DFT results

| crystal | symmetry | system | functional | remark | ratio to the bulk's conductivity (at the same constant relaxation time) |
|---|---|---|---|---|---|
| rhodium silicide (RhSi) | #198 | freestanding [110]-oriented nanowire, 0.44 nm in diameter,, 8 atoms per unit cell, composition Rh4Si4, T = 300 K, transport along the wire axis | PBEsol on rescaled r2SCAN geometries | not checked against measurements; partly reconstructed from the ideal cut; run without spin, though it may be magnetic | 10.4 |